Calculated properties

At the r2SCAN+U level, K2UI2Br4 [C2/m, #12] shows an electron mass (at 6° from a) of 9.3 m_e, an electron mass (along b) of 30 m_e and an electron mass (at 6° from the normal to the ab plane) of 42 m_e.

At the DFT (r2SCAN) level, Sr5Cu4 [P63/mcm, #193] shows a colour CIELAB (L*) of 80, a colour CIELAB (a*) of 7, a colour CIELAB (b*) of 15 and a colour CIELAB (C*) of 17.

According to hybrid DFT (HSE06), C16H14N2O2S [P-1, #2] has a calculated band gap of 3.61 eV.

At the DFT (r2SCAN) level, Ba3Tc2O7 [I4/mmm] shows an energy above hull of 0.0 meV/atom, a cohesive energy of 5.72 eV/atom and a density of 6.85 g/cm³.

At the DFT (r2SCAN) level, Rb6Si10O23 [Amm2, #38] shows a mean Bader basin volume (Rb) of 27.2 Å³, a mean Bader basin volume (Si) of 2.8 Å³ and a mean Bader basin volume (O) of 18.3 Å³.

At the DFT (r2SCAN) level, GaO [P41212, #92] shows a r2SCAN gap without the coupling of 4.09 eV.

At the r2SCAN+rVV10 level, CaGeS2 [P21/m, #11] shows a hole mass (at 2° from a) of 0.28 m_e, a hole mass (along b) of 0.35 m_e and a hole mass (at 2° from the normal to the ab plane) of 8.7 m_e.

According to r2SCAN+rVV10 shifted to the HSE06 gap, Pb2SnCl8 [C2/m, #12] has an onset of direct absorption at 1 per μm of 3.48 eV, a calculated onset above band gap of 0.03 eV, an onset of direct absorption at 10 per μm of 3.80 eV, a direct absorption at 589 nm of 0.00 per μm and an efficiency of an ideal solar cell 0.5 μm thick by direct absorption of 1.4 %.